DFT results

- Pu₂SOF₂ (#115): PBEsol+U+SOC max. atomic spin moment ms 4.738 μ_B, maximum magnitude of the site-projected orbital moment 3.566 μ_B
- CrAl (#227): MS0 max. atomic spin moment ms 2.737 μ_B